{"compound": "Ti2Nb3N5", "space_group": "C2/m", "system": "(010) surface, 6.5 Å film", "method": "BLYP", "remark": "doubtful: it includes the strain energy of another functional's geometry", "surface formation energy [J/m^2]": 0.98}